DFT results

When V_O in a-In-Ga-O (In:Ga = 3:1) (EF at the CBM, referenced to ½O2) is calculated with HISS (remark: a learned potential made the glass; not checked against measurements), the σ(E_f,min + Em,LR) over samples, q = +2 is 0.27 eV.